DFT results

Calculations on CoRhTe4 in P21/c with DFT-r2SCAN yield a μ0M of 0.16 T and a spin polarization of the density of states at the Fermi level of 33 %.
With DFT-r2SCAN, we obtain for Ni7SnP2 in I4/mmm a μ0M of 0.026 T and a spin polarization of the density of states at the Fermi level of -1 %.
With r²SCAN+U, we obtain for NbV3(PO4)6 in P1 a μ0M of 0.052 T.
With DFT-r2SCAN, we obtain for Sc14HfTi in Amm2 a μ0M of 0.22 T and a spin polarization of the density of states at the Fermi level of -6 %.